When Ta2W in P-3m1 is calculated with r2SCAN+SOC, the volume is 17.2 Å³ per atom.
When MnFeB8 in P2/m is calculated with r2SCAN, the energy of formation is -0.17 eV per atom.
When a neutral Cu vacancy in CuSn$_2$GaO$_4$ in No. 12 (32-atom supercell, referenced to the pure elements) is calculated with r2SCAN+D3(BJ)-ATM, the defect formation energy is 0.97 eV.
We ran N12-SX on the (101) surface of FrCdP in P4/nmm (8.0 Å film) and found that its calculated band gap is 0.72 eV.
We ran r2SCAN on the (1 0 0) MgCu$_2$SiS$_4$ surface in No. 121 (thickness t = 8.1 Å) and found that its mean distance to the nearest neighbour is 2.175 Å, its distance between the film's outermost nuclei is 8.128 Å and its shortest distance between two atoms is 2.084 Å.
We ran r2SCAN+rVV10 on the (0 1 0) PbSnSTe surface in No. 8 (thickness t = 4.3 Å) and found that its surface energy is 0.29 J/m².
We ran PBEsol on the (11$\bar{2}$0) Ga$_5$N$_2$P$_2$Sb surface in No. 160 (thickness t = 3.6 Å) and found that its electron affinity is 3.57 eV.
When an In-on-Ga substitution (9-fold site) in SrAu$_6$Ga$_4$ in No. 187 (sublattice concentration 1/12) is calculated with PBEsol, the density of states within about 0.4 eV of the Fermi level is 0.339 states/eV per atom.
When the (0 1 0) Cu$_2$HgGeSSe$_3$ surface in No. 8 (thickness t = 4.0 Å) is calculated with HSE12s, the calculated band gap is 1.96 eV.
When a Si-on-Ge substitution in Ti$_3$Ge in No. 139 (sublattice concentration 1/9) is calculated with HSE06, the substitution energy is -0.12 eV.
When a Re-on-Mo substitution (site 2 of 3) in Hf$_3$Nb$_2$Mo$_3$C$_4$ in No. 156 (sublattice concentration 1/12) is calculated with HSE06 (remark: doubtful: the cells may differ in a second way, such as a distortion that only some of them made, so their differences needn't come from the stated change), the density of states within about 0.4 eV of the Fermi level is 0.513 states/eV per atom.
We ran r2SCAN on Hf substituting for Np in Np2Pt2In in P4/mbm (1 in 12) (remark: not the ground state) and found that its density of states within about 0.4 eV of the Fermi level is 0.910 states/eV per atom, its spin polarisation near the Fermi level is 42.43 %, its net spin moment of the cell is 41.63 μB and its largest spin moment on one atom is 3.712 μB.
When TaAsTe in No. 71 is calculated with r2SCAN, the energy of formation is -0.38 eV per atom.
We ran HSE06 on Au$_2$CuSn$_4$ in No. 12 and found that its calculated band gap is 0.00 eV.
We ran r2SCAN+rVV10 on YPd$_2$Si in No. 194 and found that its volume is 17.8 Å³ per atom.
We ran r2SCAN on a Si-on-In substitution in InGaAlSb$_3$ in No. 3 (sublattice concentration 1/4) (remark: doubtful) and found that its substitution energy is 1.48 eV.
We ran LDA on a Ru-on-Mg substitution in chalcopyrite magnesium silicon arsenide in No. 122 (sublattice concentration 1/10) (remark: doubtful: the moment doesn't fit the electron count, so bands are partly filled on this k-mesh) and found that its net spin moment of the cell is 1.85 μB and its largest spin moment on one atom is 0.906 μB.
When the (1 0 0) Al$_2$BP$_3$ surface in No. 44 (thickness t = 7.2 Å) is calculated with HSE06, the electron affinity is 4.46 eV.
When neutral Ni on the As site (4-fold site) in Y$_2$Ni$_4$GeAs$_3$ in No. 115 (30-atom supercell) is calculated with r2SCAN, the mean outward shift of the defect site's first shell of neighbours is 0.064 Å and the largest shift of a host atom is 0.193 Å.
We ran r2SCAN+rVV10 on Y substituting for Ta in Hf2TaS4Se2 in P3m1 (1 in 4) and found that its density of states within about 0.4 eV of the Fermi level is 0.190 states/eV per atom.
When the (1 0 0) Li$_4$IrO$_5$ surface in No. 87 (thickness t = 9.9 Å) is calculated with PBEsol, the density of states within about 0.2 eV of the Fermi level is 0.611 states/eV per atom.
We ran PET-OMat-S (machine-learned potential) on MoCrP$_4$ in No. 8 and found that its energy of formation is -0.45 eV per atom.
We ran WC on Tl$_2$CrF$_6$ in No. 164 and found that its net moment is 0.22 μB per atom.
We ran r2SCAN on MnCu$_2$Ga in No. 225 (remark: doubtful: it includes the strain energy of another functional's geometry) and found that its energy of formation is -0.14 eV per atom.